{"formula": "amorphous SiO2 surface with an OH density of 4.1 nm⁻²", "case": "reaction O-[C4H12NSi]* + TiCl4 → O-TiCl3* + [C4H12NSi]Cl at a full inhibitor layer of bis(dimethylamino)dimethylsilane (bound by SiMe2(NMe2)2 + H* → SiC4H12N* + C2H7N; 2.1 per nm²), less one molecule per cell,, cell footprint 1.45 nm², gas pressure set to 10 Pa", "xc": "transition-state theory on HSE06-D3(BJ)//r2SCAN+rVV10", "remark": "not checked against measurements; one patch of a glass that a learned potential made; the reference layer relaxed to a lower form; the slab has a lower form; with estimated vibrations", "log10 of the net rate per site in s⁻¹ at 150 °C, ignoring competing reactions": -14.9, "log10 of the net rate per site in s⁻¹ at 250 °C, ignoring competing reactions": -12.1, "log10 of the net rate per site in s⁻¹ at 350 °C, ignoring competing reactions": -10.1}
{"formula": "bare TiN(100)", "case": "reaction Mo(NMe2)4 → C8H23MoN4* + H* (by C-H scission, on the surface's metal atoms; Mo(NMe2)4 = tetrakis(dimethylamido)molybdenum) at a full inhibitor layer of bis(dimethylamino)dimethylsilane (bound by SiMe2(NMe2)2 → SiC4H12N* + C2H6N*; 1.1 per nm²), 1.78 nm² cell, gas at 10 Pa", "xc": "transition-state theory on r2SCAN+rVV10", "remark": "not checked against measurements; assumes that the H is carried off; its electronic state is in doubt; other bonds change too; with estimated vibrations", "log10 of the net rate per site in s⁻¹ at 150 °C, ignoring competing reactions": -18.6, "log10 of the net rate per site in s⁻¹ at 250 °C, ignoring competing reactions": -16.3, "log10 of the net rate per site in s⁻¹ at 350 °C, ignoring competing reactions": -14.8}
{"formula": "amorphous Si3N4 film surface with NH2 and NH site densities of 4.3 and 4.3 nm⁻², respectively", "case": "reaction [C5HF6O2]* + Ru(EtCp)2 → EtCp* + [C5HF6O2]Ru(EtCp) (Ru(EtCp)2 = bis(ethylcyclopentadienyl)ruthenium) at a full inhibitor layer of hexafluoroacetylacetone (enol) (bound by Hhfac + NH2* → C5HO2F6* + NH3; 1.7 per nm²), cell footprint 1.16 nm², gas pressure set to 10 Pa", "xc": "transition-state theory on HSE06-D3(BJ)//r2SCAN+rVV10", "remark": "not checked against measurements; from a constrained structure, not a true saddle; its edge-sharing tetrahedra may be unusually reactive; one patch of a glass that a learned potential made; the final products' energy is unknown; the slab has a lower form; with estimated vibrations", "log10 of the net rate per site in s⁻¹ at 150 °C, ignoring competing reactions": -59.7, "log10 of the net rate per site in s⁻¹ at 250 °C, ignoring competing reactions": -48.6, "log10 of the net rate per site in s⁻¹ at 350 °C, ignoring competing reactions": -41.0}
{"formula": "amorphous Al2O3 with 7.2 OH per nm²", "case": "reaction OH* + imidazole → N2C3H3* + H2O, 1.11 nm² cell, gas at 10 Pa", "xc": "transition-state theory on r2SCAN+rVV10", "remark": "this method missed its lab check on sticking probabilities; one patch of a glass that a learned potential made; other bonds change too; the slab has a lower form", "log10 of the net rate per site in s⁻¹ at 150 °C, ignoring competing reactions": -12.1, "log10 of the net rate per site in s⁻¹ at 250 °C, ignoring competing reactions": -6.7, "log10 of the net rate per site in s⁻¹ at 350 °C, ignoring competing reactions": -4.4, "log10 of the net rate per site in s⁻¹ at 450 °C, ignoring competing reactions": -3.4}
{"formula": "amorphous HfO2 surface with an OH density of 6.7 nm⁻²", "case": "reaction O-H* + EtI → O-C2H5* + HI (EtI = iodoethane), cell footprint 1.19 nm², gas pressure set to 10 Pa", "xc": "transition-state theory on ωB97M-V//r2SCAN+rVV10", "remark": "r2SCAN+rVV10 missed its lab check on sticking probabilities; one patch of a glass that a learned potential made; the saddle may be that of another motion", "log10 of the net rate per site in s⁻¹ at 150 °C, ignoring competing reactions": -5.3, "log10 of the net rate per site in s⁻¹ at 250 °C, ignoring competing reactions": -4.3, "log10 of the net rate per site in s⁻¹ at 350 °C, ignoring competing reactions": -3.7, "log10 of the net rate per site in s⁻¹ at 450 °C, ignoring competing reactions": -3.1}
{"formula": "clean Cu(111)", "case": "reaction SiH4 → SiH3* + H*, cell footprint 0.88 nm², gas pressure set to 10 Pa", "xc": "transition-state theory on optB88-vdW//r2SCAN+rVV10", "remark": "r2SCAN+rVV10 missed its lab check on sticking probabilities; assumes that the H is carried off; the saddle may be that of another motion", "log10 of the net rate per site in s⁻¹ at 150 °C, ignoring competing reactions": 2.8, "log10 of the net rate per site in s⁻¹ at 250 °C, ignoring competing reactions": 2.7, "log10 of the net rate per site in s⁻¹ at 350 °C, ignoring competing reactions": 2.6, "log10 of the net rate per site in s⁻¹ at 450 °C, ignoring competing reactions": 2.5}
{"formula": "bare Ru(0001)", "case": "reaction MoO2Cl2 → MoOCl* + O* + Cl* (in which further bonds part too), 1.01 nm² cell, gas at 10 Pa", "xc": "transition-state theory on rev-vdW-DF2//r2SCAN+rVV10", "remark": "this method missed its lab check on sticking probabilities; a higher saddle may lie on the way; other bonds change too; the adsorbed molecule has a nearly broken bond; the product can fall back, so it assumes a further step that takes 1 s; the saddle may be that of another motion; with estimated vibrations", "log10 of the net rate per site in s⁻¹ at 150 °C, ignoring competing reactions": 0.8, "log10 of the net rate per site in s⁻¹ at 250 °C, ignoring competing reactions": 0.6, "log10 of the net rate per site in s⁻¹ at 350 °C, ignoring competing reactions": 0.6, "log10 of the net rate per site in s⁻¹ at 450 °C, ignoring competing reactions": 0.5}
{"formula": "clean W(110)", "case": "reaction SiMe3(NHSiMe3) → C6H18NSi2* + H* (by C-H scission; SiMe3(NHSiMe3) = hexamethyldisilazane), cell footprint 1.13 nm², gas pressure set to 10 Pa", "xc": "transition-state theory on optB88-vdW//r2SCAN+rVV10", "remark": "r2SCAN+rVV10 missed its lab check on sticking probabilities; assumes that the H is carried off", "log10 of the net rate per site in s⁻¹ at 150 °C, ignoring competing reactions": 2.9, "log10 of the net rate per site in s⁻¹ at 250 °C, ignoring competing reactions": 1.8, "log10 of the net rate per site in s⁻¹ at 350 °C, ignoring competing reactions": 1.0, "log10 of the net rate per site in s⁻¹ at 450 °C, ignoring competing reactions": 0.5}
{"formula": "amorphous TiO2 with 4.1 OH per nm²", "case": "reaction [C6H6N]* + HfCl4 → Cl* + [C6H6N]HfCl3 at a full inhibitor layer of aniline (bound by aniline + OH* → C6H6N* + H2O; 2.7 per nm²), less one molecule per cell,, 1.46 nm² cell, gas at 10 Pa", "xc": "transition-state theory on HSE06-D3(BJ)//r2SCAN+rVV10", "remark": "not checked against measurements; in the adsorbed product the ligand only bridges to the surface; no saddle was found; one patch of a glass that a learned potential made; the product can fall back, so it assumes a further step that takes 1 s; the products lie above the transition state; with estimated vibrations", "log10 of the net rate per site in s⁻¹ at 150 °C, ignoring competing reactions": -14.1, "log10 of the net rate per site in s⁻¹ at 250 °C, ignoring competing reactions": -11.2, "log10 of the net rate per site in s⁻¹ at 350 °C, ignoring competing reactions": -6.7}
{"formula": "Si(100)-(2×1), with one H on each dimer atom", "case": "reaction [C4H9O3P]H* + MoCl5 → [C4H9O3P]MoCl4* + HCl at a full inhibitor layer of butylphosphonic acid (bound by BuPO3H2 + H* → PC4H10O3* + H2; 5.1 per nm²), less one molecule per cell,, 1.18 nm² cell, gas at 10 Pa", "xc": "transition-state theory on HSE06-D3(BJ)//r2SCAN+rVV10", "remark": "not checked against measurements; from a constrained structure, not a true saddle; its electronic state is in doubt; the true top may be higher; with estimated vibrations", "log10 of the net rate per site in s⁻¹ at 250 °C, ignoring competing reactions": -3.1, "log10 of the net rate per site in s⁻¹ at 400 °C, ignoring competing reactions": -2.4, "log10 of the net rate per site in s⁻¹ at 550 °C, ignoring competing reactions": -1.9}
{"formula": "OH-covered wurtzite CoO(0001) (5.7 bridging OH/nm²) as a model for the native oxide on Co", "case": "reaction HfCl4 → HfCl3* + Cl* at a full inhibitor layer of butanethiol (bound by BuSH + OH* → C4H9S* + H2O; 5.7 per nm²), less one molecule per cell,, cell footprint 1.40 nm², gas pressure set to 10 Pa", "xc": "transition-state theory on rev-vdW-DF2//r2SCAN+rVV10", "remark": "not checked against measurements; from a constrained structure, not a true saddle; in the adsorbed product the ligand only bridges to the surface; other bonds change too; the top may be a constrained point on the way into the layer; this method nearly closes the oxide's gap; with estimated vibrations", "log10 of the net rate per site in s⁻¹ at 150 °C, ignoring competing reactions": -9.7, "log10 of the net rate per site in s⁻¹ at 250 °C, ignoring competing reactions": -8.2, "log10 of the net rate per site in s⁻¹ at 350 °C, ignoring competing reactions": -8.7}
{"formula": "clean (001) surface of C54-TiSi2", "case": "reaction MoF6 → MoF5* + F* (with further changes of bonds), cell footprint 1.57 nm², gas pressure set to 10 Pa", "xc": "transition-state theory on optB88-vdW//r2SCAN+rVV10", "remark": "r2SCAN+rVV10 missed its lab check on sticking probabilities; a lower, reacted state exists; an upper limit; includes a rearrangement of the surface; no saddle was found; other bonds change too; the adsorbed molecule has a nearly broken bond; the slab has a lower form", "log10 of the net rate per site in s⁻¹ at 150 °C, ignoring competing reactions": 4.2, "log10 of the net rate per site in s⁻¹ at 250 °C, ignoring competing reactions": 4.2, "log10 of the net rate per site in s⁻¹ at 350 °C, ignoring competing reactions": 4.2, "log10 of the net rate per site in s⁻¹ at 450 °C, ignoring competing reactions": 4.1}
{"formula": "hydroxylated monoclinic ZrO2(-111), with 4.5 bridging OH per nm²", "case": "reaction [C5H13O2Si]* + HfCl4 → Cl* + [C5H13O2Si]HfCl3* at a full inhibitor layer of trimethoxy(propyl)silane (bound by Si(nPr)(OMe)3 + H* → SiC5H13O2* + CH4O; 2.3 per nm²), less one molecule per cell,, 1.33 nm² cell, gas at 10 Pa", "xc": "transition-state theory on optB88-vdW//r2SCAN+rVV10", "remark": "not checked against measurements; other bonds change too; the product can fall back, so it assumes a further step that takes 1 s; with estimated vibrations", "log10 of the net rate per site in s⁻¹ at 150 °C, ignoring competing reactions": -25.5, "log10 of the net rate per site in s⁻¹ at 250 °C, ignoring competing reactions": -19.8, "log10 of the net rate per site in s⁻¹ at 350 °C, ignoring competing reactions": -16.7}